| Crystal | Space group | System | Method | Theoretical band gap [eV] |
|---|---|---|---|---|
| NiCo2Fe6Si3 | Imm2 | - | hybrid DFT (HSE06) | 0.0 |
| ScCoC2 | Amm2 | on the lattice of YCoC2 | hybrid DFT (HSE06) | 0.0 |
| TiBi2SrO6 | R3 | at 4 GPa | DFT (r2SCAN) | 3.2 |
| Al2CaSi2O8 | P-3 | - | hybrid DFT (HSE06) | 6.8 |
| ordered Cs0.5K0.5C4N3 | Cm | - | DFT (PBEsol) | 3.7 |
| Mo5Ti2Ta | I4/mmm | - | LDA (VWN) | 0.0 |
| NbAlSr2O6 | I4/m | +2.4% uniaxial strain along [110] | hybrid DFT (HSE06) | 4.5 |
| Sn2Pb2MgSe5 | Imm2 | - | hybrid DFT (HSE06) | 0.4 |